Computed values

With PBEsol, we obtain for Co1 Ru1 Y2 [#225] an elastic stiffness constant C44 of 41.06 GPa, a Poisson's ratio (Voigt–Reuss–Hill average) of 0.312, a speed of sound (longitudinal, polycrystalline) of 4.853 km s⁻¹, a polycrystalline transverse sound velocity of 2.536 km s⁻¹ and a Debye temperature from elastic wave velocities of 320.1 K.
Calculations on Ag1 Ca3 Ga3 Sn2 [#189] with MACE-MPA-0 (machine-learned potential) yield an elastic stiffness constant C44 of 25.79 GPa, a Poisson's ratio (Voigt–Reuss–Hill average) of 0.289, a speed of sound (longitudinal, polycrystalline) of 3.656 km s⁻¹, a polycrystalline transverse sound velocity of 1.990 km s⁻¹ and a Debye temperature from elastic wave velocities of 228.4 K.
With PET-OMat-S (machine-learned potential), we obtain for Cu2 Mg1 Zn4 [#139] an elastic stiffness constant C44 of 19.46 GPa, a Poisson's ratio (Voigt–Reuss–Hill average) of 0.362, a speed of sound (longitudinal, polycrystalline) of 4.333 km s⁻¹, a polycrystalline transverse sound velocity of 2.017 km s⁻¹ and a Debye temperature from elastic wave velocities of 275.4 K.
With SevenNet-l3i5 (machine-learned potential), we obtain for In1 Sc2 Si2 [#127] an elastic stiffness constant C44 of 42.72 GPa, a highest Γ-point phonon frequency of the simulation cell of 407.1 cm^-1, a Poisson's ratio (Voigt–Reuss–Hill average) of 0.330, a speed of sound (longitudinal, polycrystalline) of 5.439 km s⁻¹, a polycrystalline transverse sound velocity of 2.739 km s⁻¹ and a Debye temperature from elastic wave velocities of 342.2 K.
With MACE-MPA-0 (machine-learned potential), we obtain for Au2 Mg1 Y1 [#123] an elastic stiffness constant C44 of 32.10 GPa, a Poisson's ratio (Voigt–Reuss–Hill average) of 0.303, a speed of sound (longitudinal, polycrystalline) of 3.164 km s⁻¹, a polycrystalline transverse sound velocity of 1.683 km s⁻¹ and a Debye temperature from elastic wave velocities of 203.5 K.
Calculations on RbMgSb [P4/nmm] with PET-OMAD-S (machine-learned potential) yield an elastic stiffness constant C44 of 9.80 GPa, a Poisson's ratio (Voigt–Reuss–Hill average) of 0.246, a speed of sound (longitudinal, polycrystalline) of 3.146 km s⁻¹, a polycrystalline transverse sound velocity of 1.826 km s⁻¹ and a Debye temperature from elastic wave velocities of 188.0 K.
Calculations on Au3 Ge1 Sc4 [#166] with PET-MAD-S 1.6 (machine-learned potential) yield an elastic stiffness constant C44 of 17.31 GPa and a Poisson's ratio (Voigt–Reuss–Hill average) of 0.370.
With MACE-MPA-0 (machine-learned potential), we obtain for Ni12 Re1 W2 [#87] an elastic stiffness constant C44 of 142.0 GPa, a highest Γ-point phonon frequency of the simulation cell of 251.2 cm^-1, a ΔE_mix vs. I4/m ReNi₄ and I4/m WNi₄ of -4.906 meV per atom, a Poisson's ratio (Voigt–Reuss–Hill average) of 0.306, a speed of sound (longitudinal, polycrystalline) of 5.649 km s⁻¹ and a polycrystalline transverse sound velocity of 2.987 km s⁻¹.
With HSE06, we obtain for digallium pentatelluride (Ga₂Te₅) [#87] an elastic stiffness constant C44 of 14.04 GPa, a Poisson's ratio (Voigt–Reuss–Hill average) of 0.111, a speed of sound (longitudinal, polycrystalline) of 2.579 km s⁻¹, a polycrystalline transverse sound velocity of 1.706 km s⁻¹ and a Debye temperature from elastic wave velocities of 174.3 K.
Calculations on F3 Na3 O3 W1 [#146] with PBEsol yield an elastic stiffness constant C44 of 26.14 GPa, a Poisson's ratio (Voigt–Reuss–Hill average) of 0.276, a speed of sound (longitudinal, polycrystalline) of 4.287 km s⁻¹, a polycrystalline transverse sound velocity of 2.383 km s⁻¹ and a Debye temperature from elastic wave velocities of 332.3 K.
Calculations on VZnGa2 [I-4m2] with PET-OMat-S (machine-learned potential) yield an elastic stiffness constant C44 of 71.14 GPa, a Poisson's ratio (Voigt–Reuss–Hill average) of 0.235, a speed of sound (longitudinal, polycrystalline) of 5.205 km s⁻¹, a polycrystalline transverse sound velocity of 3.063 km s⁻¹ and a Debye temperature from elastic wave velocities of 412.1 K.
Calculations on ZrAg5 [P4/mmm] with EAM (force field) yield an elastic stiffness constant C44 of 51.69 GPa, a Poisson's ratio (Voigt–Reuss–Hill average) of 0.381, a speed of sound (longitudinal, polycrystalline) of 3.728 km s⁻¹, a polycrystalline transverse sound velocity of 1.636 km s⁻¹ and a Debye temperature from elastic wave velocities of 209.1 K.
Calculations on Ta5Nb2 [I4/mmm] with SevenNet-l3i5 (machine-learned potential) yield an elastic stiffness constant C44 of 10.42 GPa, a Poisson's ratio (Voigt–Reuss–Hill average) of 0.456, a speed of sound (longitudinal, polycrystalline) of 3.903 km s⁻¹, a polycrystalline transverse sound velocity of 1.109 km s⁻¹ and a Debye temperature from elastic wave velocities of 142.7 K.
Calculations on LiAg3Lu4Te8 [P-3m1] with PET-MAD-S 1.6 (machine-learned potential) yield an elastic stiffness constant C44 of 13.48 GPa, a highest Γ-point phonon frequency of the simulation cell of 257.9 cm^-1, a ΔE_mix vs. P3̄m1 LiLuTe₂ and P3̄m1 AgLuTe₂ of -1.292 meV per atom, a Poisson's ratio (Voigt–Reuss–Hill average) of 0.330, a speed of sound (longitudinal, polycrystalline) of 3.064 km s⁻¹ and a polycrystalline transverse sound velocity of 1.542 km s⁻¹.
Calculations on Pt3CuAl2 [P4/mmm] with MACE-MPA-0 (machine-learned potential) yield an elastic stiffness constant C44 of 70.18 GPa, a Poisson's ratio (Voigt–Reuss–Hill average) of 0.360, a speed of sound (longitudinal, polycrystalline) of 4.345 km s⁻¹, a polycrystalline transverse sound velocity of 2.030 km s⁻¹ and a Debye temperature from elastic wave velocities of 280.5 K.
Calculations on C3 Ta2 W1 [#139] with MACE-MPA-0 (machine-learned potential) yield an elastic stiffness constant C44 of 149.5 GPa, a Poisson's ratio (Voigt–Reuss–Hill average) of 0.295, a speed of sound (longitudinal, polycrystalline) of 6.660 km s⁻¹, a polycrystalline transverse sound velocity of 3.591 km s⁻¹ and a Debye temperature from elastic wave velocities of 537.5 K.
With SevenNet-l3i5 (machine-learned potential), we obtain for Co1 Rh1 Ti4 [#123] an elastic stiffness constant C44 of 34.25 GPa, a Poisson's ratio (Voigt–Reuss–Hill average) of 0.391, a speed of sound (longitudinal, polycrystalline) of 5.665 km s⁻¹, a polycrystalline transverse sound velocity of 2.395 km s⁻¹ and a Debye temperature from elastic wave velocities of 326.2 K.
With PET-OMat-S (machine-learned potential), we obtain for Al2 Fe1 La1 O6 [#146] (remark: not the ground state) an elastic stiffness constant C44 of 82.16 GPa and a Poisson's ratio (Voigt–Reuss–Hill average) of 0.260.
Calculations on C2 Cr4 P1 Zn1 [#187] with MACE-MPA-0 (machine-learned potential) yield an elastic stiffness constant C44 of 107.6 GPa, a Poisson's ratio (Voigt–Reuss–Hill average) of 0.264, a speed of sound (longitudinal, polycrystalline) of 6.867 km s⁻¹, a polycrystalline transverse sound velocity of 3.887 km s⁻¹ and a Debye temperature from elastic wave velocities of 582.3 K.
With PET-OMat-S (machine-learned potential), we obtain for Fe2P-type Pt2Ge [P-62m] an elastic stiffness constant C44 of 52.00 GPa, a Poisson's ratio (Voigt–Reuss–Hill average) of 0.436, a speed of sound (longitudinal, polycrystalline) of 3.619 km s⁻¹, a polycrystalline transverse sound velocity of 1.218 km s⁻¹ and a Debye temperature from elastic wave velocities of 164.0 K.
With PET-OMat-S (machine-learned potential), we obtain for Mn2Fe2Co3 [I4/mmm] an elastic stiffness constant C44 of 122.1 GPa, a Poisson's ratio (Voigt–Reuss–Hill average) of 0.310, a speed of sound (longitudinal, polycrystalline) of 5.670 km s⁻¹, a polycrystalline transverse sound velocity of 2.976 km s⁻¹ and a Debye temperature from elastic wave velocities of 441.9 K.
Calculations on Ge2 Si1 Sn3 [#119] with PET-OMat-S (machine-learned potential) yield an elastic stiffness constant C44 of 38.01 GPa, a Poisson's ratio (Voigt–Reuss–Hill average) of 0.241, an empirical-model Hv of 4.457 GPa, a speed of sound (longitudinal, polycrystalline) of 4.160 km s⁻¹, a polycrystalline transverse sound velocity of 2.431 km s⁻¹ and a Debye temperature from elastic wave velocities of 260.2 K.
With PET-OMat-S (machine-learned potential), we obtain for Co6 Si6 Ta1 [#191] an elastic stiffness constant C44 of 119.5 GPa, a Poisson's ratio (Voigt–Reuss–Hill average) of 0.243, a speed of sound (longitudinal, polycrystalline) of 7.122 km s⁻¹, a polycrystalline transverse sound velocity of 4.148 km s⁻¹ and a Debye temperature from elastic wave velocities of 601.6 K.
Calculations on Bi1 P1 Sc2 [#160] with PET-OMAD-S (machine-learned potential) yield an elastic stiffness constant C44 of 46.43 GPa, a Poisson's ratio (Voigt–Reuss–Hill average) of 0.313, a speed of sound (longitudinal, polycrystalline) of 4.416 km s⁻¹, a polycrystalline transverse sound velocity of 2.302 km s⁻¹ and a Debye temperature from elastic wave velocities of 274.6 K.
With PET-OMAD-S (machine-learned potential), we obtain for Al6 Cu1 Pt3 [#156] an elastic stiffness constant C44 of 67.59 GPa, a Poisson's ratio (Voigt–Reuss–Hill average) of 0.279, a speed of sound (longitudinal, polycrystalline) of 5.152 km s⁻¹, a polycrystalline transverse sound velocity of 2.851 km s⁻¹ and a Debye temperature from elastic wave velocities of 378.5 K.
Calculations on Ba1 I1 Pb1 [#166] with SevenNet-l3i5+D3(BJ) (machine-learned potential) yield an elastic stiffness constant C44 of 4.05 GPa and a Poisson's ratio (Voigt–Reuss–Hill average) of 0.385.
With MACE-MPA-0 (machine-learned potential), we obtain for TiMoCu [P4/nmm] an elastic stiffness constant C44 of 49.34 GPa, a Poisson's ratio (Voigt–Reuss–Hill average) of 0.329, a speed of sound (longitudinal, polycrystalline) of 5.790 km s⁻¹, a polycrystalline transverse sound velocity of 2.925 km s⁻¹ and a Debye temperature from elastic wave velocities of 397.5 K.
With MACE-MPA-0 (machine-learned potential), we obtain for Bi1 La1 O2 Te1 [#107] an elastic stiffness constant C44 of 8.44 GPa, a Poisson's ratio (Voigt–Reuss–Hill average) of 0.362, a speed of sound (longitudinal, polycrystalline) of 3.675 km s⁻¹, a polycrystalline transverse sound velocity of 1.707 km s⁻¹ and a Debye temperature from elastic wave velocities of 205.5 K.
With rVV10, we obtain for Ga1 In1 Se1 Te1 [#186] an elastic stiffness constant C44 of 7.55 GPa and a Poisson's ratio (Voigt–Reuss–Hill average) of 0.285.
Calculations on Se4 Zr5 [#87] with MACE-MPA-0 (machine-learned potential) yield an elastic stiffness constant C44 of 42.66 GPa, a Poisson's ratio (Voigt–Reuss–Hill average) of 0.295, a speed of sound (longitudinal, polycrystalline) of 4.668 km s⁻¹, a polycrystalline transverse sound velocity of 2.519 km s⁻¹ and a Debye temperature from elastic wave velocities of 297.2 K.
With MACE-MPA-0 (machine-learned potential), we obtain for Ca1 H1 Sb1 Zn1 [#160] an elastic stiffness constant C44 of 29.47 GPa and a Poisson's ratio (Voigt–Reuss–Hill average) of 0.218.
With SevenNet-0 (machine-learned potential), we obtain for Ag1 Au1 Pd1 Y1 [#119] (remark: doubtful: it relaxed to a cell whose proportions differ from the given one's by over 8%) an elastic stiffness constant C44 of 24.66 GPa, a Poisson's ratio (Voigt–Reuss–Hill average) of 0.422, a speed of sound (longitudinal, polycrystalline) of 3.182 km s⁻¹, a polycrystalline transverse sound velocity of 1.170 km s⁻¹ and a Debye temperature from elastic wave velocities of 146.6 K.